Crystal & Symmetry & Method & Remark & ΔE_mix vs. I4̄ Hg₂GeTe₄ and I4̄ Zn₂GeTe₄ [meV/atom] \\
\hline
Ge₂HgTe₈Zn₃ & C2, #5 & optB88-vdW & doubtful: it includes the strain energy of another functional's geometry & 1.564 \\
ZnHgGeTe4 & C2 & HSE06 & doubtful: it includes the strain energy of another functional's geometry & 11.81 \\
Ge₂Hg₃Te₈Zn & C2, #5 & PBEsol & - & 8.540 \\